Calculated properties

Formula & Space group & System & Theory & ²⁷Al nuclear quadrupole coupling constant (NQCC) [MHz] & N↑ − N↓ in the atom's Voronoi cell [electrons] \\
\hline
alpha-alumina & R$\bar{3}$c, rhombohedral & Ge-Hf pair (Ge$_\text{Al}$–Hf$_\text{Al}$), charge -1, spin 1/2, about C3 symmetry, nucleus: Al with 6 O at 1.85 to 1.98 Å, 4.73 Å from the atom with the most spin, mean of 3 alike & r2SCAN on HSE06 geometries & 2.19 & 0.001 \\
wurtzite aluminum nitride & P6$_{3}$mc, hexagonal & Y-vacancy pair (Y$_\text{Al}$–Va$_\text{Al}$), charge -2, spin 1/2, about Cs symmetry, nucleus: Al with 4 N at 1.86 to 1.92 Å, 1.86 Å from the atom with the most spin, mean of 2 alike & r2SCAN on HSE06 geometries & 5.06 & -0.001 \\